DFT results

r2SCAN gives AgPdSe2 (space group No. 166) an Ag 4d partial density of states at the Fermi level per eV per Ag atom of 0.054, a Pd 4d partial density of states at the Fermi level per eV per Pd atom of 0.59 and a Se 4p partial density of states at the Fermi level per eV per Se atom of 0.47.
r2SCAN gives Ba8PtAu3 (space group C222) a Ba 5d partial density of states at the Fermi level per eV per Ba atom of 0.72, a Pt 5d partial density of states at the Fermi level per eV per Pt atom of 0.043 and an Au 5d partial density of states at the Fermi level per eV per Au atom of 0.019.
r2SCAN gives SrAu2In2 (space group No. 62) a Sr 4d partial density of states at the Fermi level per eV per Sr atom of 0.46, an Au 5d partial density of states at the Fermi level per eV per Au atom of 0.086, an In 5s partial density of states at the Fermi level per eV per In atom of 0.063 and an In 5p partial density of states at the Fermi level per eV per In atom of 0.56.
r2SCAN gives Cr2Rh6Pd (space group No. 12) a Cr 3d partial density of states at the Fermi level per eV per Cr atom of 0.81, a Rh 4d partial density of states at the Fermi level per eV per Rh atom of 0.90 and a Pd 4d partial density of states at the Fermi level per eV per Pd atom of 0.62.